Calculated properties

tetragonal CrVH4 in P4/mmm by r²SCAN -> energy of formation -0.16 eV per atom
SrZn2Sb2 in P-3m1 by r²SCAN -> energy of formation -0.61 eV per atom
tetragonal AlReMo2B2 in I-4m2 by r²SCAN -> energy of formation -0.45 eV per atom
S2O5 in P-1 by r2SCAN+rVV10 -> energy of formation -1.07 eV per atom